Computed values

- an isolated pair of neutral Tc and Ru atoms, lowest electronic state found, spin-unrestricted: scalar-relativistic LDA (remark: unlike r2SCAN's) number of unpaired electrons (n_α − n_β) at r = 0.7 Å 3, number of unpaired electrons (n_α − n_β) at r = 2 Å 1
- surface reaction MoOCl₄* + SiI₃* ⟶ MoOCl₃* + SiClI₃* on the Si-terminated Mo₃Si(110) slab: r²SCAN+rVV10//rev-vdW-DF2 (remark: the same calculation in rev-vdW-DF2 missed its lab check) activation barrier with respect to the separately adsorbed reactants 1.28 eV